GAM predicts that a neutral vacant Ta site in a sheet of MoTa2S5Se (36 atoms/cell) has an average DOS within approximately ±0.4 eV of the Fermi level of 0.532 states/eV per atom, a spin polarisation in the vicinity of the Fermi level of -8.05 %, a M_tot per cell of 2.34 μ_B and a highest spin magnetic moment among all atomic sites of 0.323 μ_B.